rhombohedral GaNiMgSr (space group R3m), lanthanum on the strontium site, sublattice concentration 1/8 by HSE06 -> N(E) within ~0.4 eV of E_F 0.519 states/eV per atom
hexagonal PtRu5 (space group P-62m), neutral ruthenium-on-platinum antisite, supercell of 36 atoms by GGA-PBEsol -> N(E) within ~0.4 eV of E_F 0.884 states/eV per atom
hexagonal Ag2Au3Sr (space group P6/mmm) by r²SCAN+SOC -> N(E) within ~0.4 eV of E_F 0.373 states/eV per atom
tetragonal BiNi2Sc5 (space group I4/mcm), neutral scandium self-interstitial, supercell of 32 atoms by GGA-PBEsol -> N(E) within ~0.4 eV of E_F 1.091 states/eV per atom